Calculated properties

Q: What does SevenNet-0 (machine-learned potential) give for KRbAl2S4 (space group Pm) (remark: doubtful: the cell and its end members may not have kept one structure)?
A: The mixing enthalpy with respect to Ama2 RbAlS2 and Ama2 KAlS2 is 1.019 meV/atom.